{"formula": "cubic MgO", "sg": "No. 225", "case": "N at the O position (N_O), spin magnetic moments of 2 and 1 μB in charge states +1 and 0, respectively", "xc": "HISS", "remark": "from an extrapolated curve; such barriers missed their lab check, and real ones can be far lower", "classical activation energy for hole capture at charge 0, from the CC diagram [eV]": 0.03}